DFT results

r2SCAN shifted to the HSE06 gap + SOC run on Cs2YbFeC6N6 (Fm-3m) finished: refractive index at long wavelengths = 1.83, electronic permittivity = 3.36, refractive index at 589 nm = 2.17, onset of direct absorption at 1 per μm = 2.17 eV, theoretical onset above band gap = 0.02 eV, onset of direct absorption at 10 per μm = 2.29 eV
r2SCAN+rVV10 shifted to the HSE06 gap run on Cs2PuI4Br2 (C2/m) finished: refractive index at long wavelengths = 2.06, electronic permittivity = 4.26, refractive index at 589 nm = 2.23, birefringence at long wavelengths = 0.106, birefringence at 589 nm = 0.658, onset of direct absorption at 1 per μm = 1.71 eV
r2SCAN shifted to the HSE06 gap run on C-type scandium oxide finished: refractive index at long wavelengths = 1.98, electronic permittivity = 3.91, refractive index at 589 nm = 2.01, Abbe number = 41, onset of direct absorption at 1 per μm = 6.26 eV, theoretical onset above band gap = 0.56 eV; vs expt.: refractive index = 1.9943 (cubic, at 589 nm), electronic permittivity = 4 (from n squared)
r2SCAN shifted to the HSE06 gap run on TlNa3F6 (R-3) finished: refractive index at long wavelengths = 1.43, electronic permittivity = 2.05, refractive index at 589 nm = 1.45, birefringence at long wavelengths = 0.034, birefringence at 589 nm = 0.036, Abbe number = 50
r2SCAN+rVV10 shifted to the HSE06 gap run on NpBa2S4 (Pbam) finished: refractive index at long wavelengths = 2.24, electronic permittivity = 5.04, refractive index at 589 nm = 2.37, birefringence at long wavelengths = 0.084, birefringence at 589 nm = 0.143, onset of direct absorption at 1 per μm = 2.55 eV
r2SCAN+rVV10 shifted to the HSE06 gap run on Ra2PoBr2 (P-3m1) finished: refractive index at long wavelengths = 2.08, electronic permittivity = 4.31, refractive index at 589 nm = 2.19, birefringence at long wavelengths = 0.040, birefringence at 589 nm = 0.060, Abbe number = 12
r2SCAN+U+rVV10 shifted to the HSE06 gap run on FeLiCs2Br6 (Fm-3m) finished: refractive index at long wavelengths = 2.00, electronic permittivity = 3.98, refractive index at 589 nm = 2.18, onset of direct absorption at 1 per μm = 2.52 eV, theoretical onset above band gap = 0.21 eV, onset of direct absorption at 10 per μm = 2.77 eV
r2SCAN shifted to the HSE06 gap run on ordered CaIn0.5Al0.5F4 (P2/m) finished: refractive index at long wavelengths = 1.61, electronic permittivity = 2.58, refractive index at 589 nm = 1.65, birefringence at long wavelengths = 0.079, birefringence at 589 nm = 0.129, Abbe number = 16
r2SCAN+rVV10 shifted to the HSE06 gap run on C9H9CuNO2S (P-1) finished: refractive index at long wavelengths = 1.98, electronic permittivity = 3.93, refractive index at 589 nm = 2.14, birefringence at long wavelengths = 0.673, birefringence at 589 nm = 0.928, onset of direct absorption at 1 per μm = 2.71 eV
r2SCAN shifted to the HSE06 gap + SOC run on BaMgBiF (P4/nmm) finished: refractive index at long wavelengths = 2.83, electronic permittivity = 8.01, refractive index at 589 nm = 3.43, birefringence at long wavelengths = 0.157, birefringence at 589 nm = 0.397, onset of direct absorption at 1 per μm = 1.76 eV
r2SCAN+rVV10 shifted to the HSE06 gap run on C15H17ClN2 (P-1) finished: refractive index at long wavelengths = 1.73, electronic permittivity = 2.99, refractive index at 589 nm = 1.76, birefringence at long wavelengths = 0.190, birefringence at 589 nm = 0.218, Abbe number = 30
r2SCAN+rVV10 shifted to the HSE06 gap run on ordered Rb0.5Li0.5Te0.5S1.5 (Cmcm) finished: refractive index at long wavelengths = 4.18, electronic permittivity = 17.5, refractive index at 589 nm = 3.57, birefringence at long wavelengths = 3.085, birefringence at 589 nm = 1.002, onset of direct absorption at 1 per μm = 0.59 eV
r2SCAN+rVV10 shifted to the HSE06 gap run on Tl5RbBr6 (C2/m) finished: refractive index at long wavelengths = 2.09, electronic permittivity = 4.37, refractive index at 589 nm = 2.19, birefringence at long wavelengths = 0.001, birefringence at 589 nm = 0.001, Abbe number = 14
r2SCAN+rVV10 shifted to the HSE06 gap run on C6H14N8O2 (C2/c) finished: refractive index at long wavelengths = 1.63, electronic permittivity = 2.64, refractive index at 589 nm = 1.64, birefringence at long wavelengths = 0.218, birefringence at 589 nm = 0.229, Abbe number = 52
r2SCAN+rVV10 shifted to the HSE06 gap run on PuLiKCl6 (P-31c) finished: refractive index at long wavelengths = 1.71, electronic permittivity = 2.93, refractive index at 589 nm = 1.75, birefringence at long wavelengths = 0.045, birefringence at 589 nm = 0.055, Abbe number = 25
r2SCAN+rVV10 shifted to the HSE06 gap run on C20H18FeO (P21) finished: refractive index at long wavelengths = 1.78, electronic permittivity = 3.17, refractive index at 589 nm = 1.81, birefringence at long wavelengths = 0.168, birefringence at 589 nm = 0.189, Abbe number = 32
r2SCAN+U shifted to the HSE06 gap run on Cr2CeK3O8 (Cm) finished: refractive index at long wavelengths = 2.13, electronic permittivity = 4.54, refractive index at 589 nm = 2.07, birefringence at long wavelengths = 0.068, birefringence at 589 nm = 0.373, onset of direct absorption at 1 per μm = 1.74 eV
r2SCAN shifted to the HSE06 gap run on 2H delafossite silver indium oxide finished: refractive index at long wavelengths = 2.15, electronic permittivity = 4.61, refractive index at 589 nm = 2.23, birefringence at long wavelengths = 0.076, birefringence at 589 nm = 0.100, onset of direct absorption at 1 per μm = 3.50 eV
r2SCAN+rVV10 shifted to the HSE06 gap run on Mg3Te2O6Cl2 (C2/m) finished: refractive index at long wavelengths = 1.81, electronic permittivity = 3.26, refractive index at 589 nm = 1.84, birefringence at long wavelengths = 0.083, birefringence at 589 nm = 0.091, Abbe number = 31
r2SCAN shifted to the HSE06 gap run on Ti2Ca2BaH14 (I4/mmm) finished: refractive index at long wavelengths = 2.18, electronic permittivity = 4.75, refractive index at 589 nm = 2.29, birefringence at long wavelengths = 0.227, birefringence at 589 nm = 0.326, onset of direct absorption at 1 per μm = 3.30 eV
r2SCAN+U shifted to the HSE06 gap run on Ti6CrO12 (P-1) finished: refractive index at long wavelengths = 2.58, electronic permittivity = 6.66, refractive index at 589 nm = 2.27, birefringence at long wavelengths = 0.154, birefringence at 589 nm = 0.234, onset of direct absorption at 1 per μm = 1.33 eV
r2SCAN+rVV10 shifted to the HSE06 gap run on PaMg2Cs3S6 (C2/m) finished: refractive index at long wavelengths = 2.17, electronic permittivity = 4.72, refractive index at 589 nm = 2.27, birefringence at long wavelengths = 0.037, birefringence at 589 nm = 0.055, Abbe number = 16
r2SCAN shifted to the HSE06 gap run on NbGaSr2O6 (I4/m) finished: refractive index at long wavelengths = 2.05, electronic permittivity = 4.21, refractive index at 589 nm = 2.10, birefringence at long wavelengths = 0.006, birefringence at 589 nm = 0.006, Abbe number = 32
r2SCAN+rVV10 shifted to the HSE06 gap run on TlSbO3 (P-31c) finished: refractive index at long wavelengths = 2.07, electronic permittivity = 4.29, refractive index at 589 nm = 2.16, birefringence at long wavelengths = 0.039, birefringence at 589 nm = 0.045, Abbe number = 16
r2SCAN+U shifted to the HSE06 gap run on K2FeCl2F2 (C2/m) finished: refractive index at long wavelengths = 1.60, electronic permittivity = 2.56, refractive index at 589 nm = 1.62, birefringence at long wavelengths = 0.052, birefringence at 589 nm = 0.058, Abbe number = 48
r2SCAN shifted to the HSE06 gap + SOC run on CdTlIBr2 (P21/m) finished: refractive index at long wavelengths = 2.14, electronic permittivity = 4.58, refractive index at 589 nm = 2.25, birefringence at long wavelengths = 0.059, birefringence at 589 nm = 0.072, Abbe number = 14
r2SCAN+U+rVV10 shifted to the HSE06 gap run on VInK2Br6 (P-1) finished: refractive index at long wavelengths = 2.34, electronic permittivity = 5.49, refractive index at 589 nm = 1.79, birefringence at long wavelengths = 0.590, birefringence at 589 nm = 0.930, onset of direct absorption at 1 per μm = 1.19 eV
r2SCAN+rVV10 shifted to the HSE06 gap run on TlSrPO4 (P21/m) finished: refractive index at long wavelengths = 1.78, electronic permittivity = 3.17, refractive index at 589 nm = 1.81, birefringence at long wavelengths = 0.032, birefringence at 589 nm = 0.036, Abbe number = 36
r2SCAN shifted to the HSE06 gap run on CuAsOSe (P21) finished: refractive index at long wavelengths = 2.72, electronic permittivity = 7.42, refractive index at 589 nm = 3.21, birefringence at long wavelengths = 0.160, birefringence at 589 nm = 0.311, onset of direct absorption at 1 per μm = 1.87 eV
r2SCAN+U shifted to the HSE06 gap run on MgMn6P6O24 (P1) finished: refractive index at long wavelengths = 1.82, electronic permittivity = 3.32, refractive index at 589 nm = 1.76, birefringence at long wavelengths = 0.105, birefringence at 589 nm = 0.818, onset of direct absorption at 1 per μm = 1.92 eV
r2SCAN shifted to the HSE06 gap run on MnNa3OS3 (Cmc21) finished: refractive index at long wavelengths = 2.25, electronic permittivity = 5.06, refractive index at 589 nm = 2.68, birefringence at long wavelengths = 0.295, birefringence at 589 nm = 0.703, onset of direct absorption at 1 per μm = 1.84 eV
r2SCAN+rVV10 shifted to the HSE06 gap run on HgCs6Br5 (C2/m) finished: refractive index at long wavelengths = 1.88, electronic permittivity = 3.53, refractive index at 589 nm = 1.72, birefringence at long wavelengths = 0.243, birefringence at 589 nm = 0.159, onset of direct absorption at 1 per μm = 0.67 eV